At the r2SCAN+SOC level, Nb2GaC (niobium gallium carbide) in R3m, rhombohedral shows a volume of 14.4 Å³/atom.